Calculated properties

[PBE0] Si2GeSn [Pmm2], +3% biaxial strain in the (001) plane, other dimensions held (remark: doubtful: the step to a band edge, which was taken from another method's bands, may not hold here): theoretical smallest direct gap = 1.553 eV